DFT results

[hybrid DFT (HSE06)] aluminium arsenite (#148): E_form = -2.2 eV atom⁻¹
[DFT (r2SCAN)] Cs₄Ta₇Se₁₄ (#6): E_form = -1.1 eV atom⁻¹
[HSE06+D3] Sc₂GaAlS₆ (#160): E_form = -1.6 eV atom⁻¹
[hybrid DFT (HSE06)] AlCrV₂O₆ (#146): E_form = -2.7 eV atom⁻¹
[r2SCAN+rVV10] MgAl₂Te₄ (#33): E_form = -0.7 eV atom⁻¹
[HSE06+D3] Bi2SeS2 (R-3m): E_form = -0.3 eV atom⁻¹
[r2SCAN+rVV10] Na2Ga2SiSe6 (I4/mcm): E_form = -0.9 eV atom⁻¹
[r2SCAN+rVV10] Ba₃Ge₂Si₂Te (#11): E_form = -0.9 eV atom⁻¹
[DFT (r2SCAN)] RuAl₃Ge₂ (#60): E_form = -0.3 eV atom⁻¹
[DFT (r2SCAN)] YPd₂P₂ (#139): E_form = -1.0 eV atom⁻¹
[DFT (r2SCAN)] CsSr₂LaRu₈As₈ (#123): E_form = -0.7 eV atom⁻¹
[DFT (r2SCAN)] SrCaCuSF3 (P4/nmm): E_form = -3.1 eV atom⁻¹
[r2SCAN+rVV10] SnV₂Br₆ (#149): E_form = -1.1 eV atom⁻¹
[r2SCAN+U] GdNiO₂ (#12): E_form = -2.4 eV atom⁻¹
[DFT (r2SCAN)] CaNi9Rh3Ge2As5 (Pm): E_form = -0.4 eV atom⁻¹
[DFT (PBEsol)] filled β-Mn-type Mo₃Re₂C: E_form = 0.0 eV atom⁻¹
[DFT (r2SCAN)] Ti₃Cd₂B₄ (#71): E_form = -0.7 eV atom⁻¹
[DFT (r2SCAN)] Sr₆Ge₂V₃O₁₆ (#139): E_form = -2.8 eV atom⁻¹
[DFT (r2SCAN)] Rb₂PdH₄ (#136): E_form = -0.3 eV atom⁻¹
[DFT (r2SCAN)] TaSiSb (#129): E_form = -0.3 eV atom⁻¹
[DFT (r2SCAN)] Y₂OsPtAl₂ (#26): E_form = -0.9 eV atom⁻¹
[DFT (r2SCAN)] HfGaSn (#129): E_form = -0.1 eV atom⁻¹
[DFT (r2SCAN)] Dy₃Ni₆Si₂ (#229): E_form = -0.7 eV atom⁻¹
[r2SCAN+rVV10] KTl4In5Se10 (I4/mcm): E_form = -0.8 eV atom⁻¹